Calculated properties

r2SCAN + spin-orbit coupling predicts that CsCeReN4 [P21/m] has a valence spin splitting of 0.00 meV, a valence spin splitting coefficient α of 0.00 eV Å, a conduction spin splitting of 0.00 meV and a conduction spin splitting coefficient α of 0.00 eV Å.
DFT (r2SCAN) predicts that MgVRh2 [Fm-3m] has a volume of 14.1 Å³ per atom.
r2SCAN+rVV10 predicts that C4H4Li2O6 [P21/c, no. 14] has a mean Bader charge (Li) of 0.90 e, a mean Bader charge (H) of 0.36 e, a mean Bader charge (C) of 1.13 e and a mean Bader charge (O) of -1.29 e.
DFT (r2SCAN) gives La3Cu2Ag4 [C2/m, no. 12] a volume of 23.5 Å³ per atom.
DFT (r2SCAN) gives Ta3Ru4Cu [Pmmm, no. 47] a nearest neighbours (Ta–Ru) of 2.55 Å and a nearest neighbours (Ru–Cu) of 2.69 Å.
DFT (r2SCAN) predicts that CuGaGeS4 [I-4, no. 82] has an elastic constant (C16) of 0.9 GPa.
DFT (r2SCAN) gives Rb3Pt2O6 [R-3, no. 148] a cohesive energy with spin-orbit coupling of 3.85 eV/atom.
r2SCAN+rVV10 gives Rb3NdAc2S6 [C2/m, no. 12] an electrons per atom (filled shells, Rb 4p) of 6.0, a band centre from the valence band top (filled shells, Rb 4p) of -9.72 eV, an electrons per atom (filled shells, Nd 5d) of 1.7, an electrons per atom (filled shells, Ac 6d) of 1.8, an electrons per atom (filled shells, Ac 5f) of 0.5 and a band centre from the valence band top (filled shells, Ac 5f) of -1.89 eV.
GW (G0W0@r2SCAN) gives Li2BaMg(PO4)2 [P-3, no. 147] a computed band gap of 9.38 eV.
DFT (r2SCAN) predicts that LaScCu2As4 [P4mm, no. 99] has a unscreened plasma energy of free electrons of 4.91 eV, a least unscreened plasma energy over polarisations of 1.14 eV, a lowest plasmon of 15.96 eV, a sunlight absorbed by an opaque piece of 45 %, a daylight through a 10 nm film of 28 % and a width of hyperbolic range of 0.82 eV.
r2SCAN+rVV10 predicts that Y8PtGe3Te4 [R-3m] has an interband ε2 (0.5 eV) of 21, an interband ε2 (0.75 eV) of 12, an interband ε2 (1 eV) of 9.5, an interband ε2 (1.25 eV) of 12, an interband ε2 (1.5 eV) of 11 and an interband ε2 (2 eV) of 10.
r2SCAN+rVV10 predicts that RbSrTaSe4 [P21/m, no. 11] has a volume of 32.4 Å³ per atom.